Calculated properties

Na3AlH6 (space group P21/c), (10-1) surface, ending in H over H / DFT-r2SCAN / computed band gap at the surface 2.93 eV
Cs2RbBiF6 (space group Fm-3m), (110) surface plane, terminated by 2 F over Cs2RbBiF2 / DFT-r2SCAN / computed band gap at the surface 4.61 eV
YCrS3 (space group Pnma), (121) surface plane, terminated by S (out of 3 S) over 2 S (out of 3 S) and S / DFT-r2SCAN / computed band gap at the surface 0.28 eV
KHTeOF4 (space group P2_1), (001) surface plane, terminated by O over HF / DFT-r2SCAN / computed band gap at the surface 5.69 eV